First-principles data

We ran SCAN+rVV10 on an ultrathin sheet of ordered GeS1.5Te0.5 (-0.8% in-plane biaxial strain) and found that its computed electronic band gap is 0.00 eV.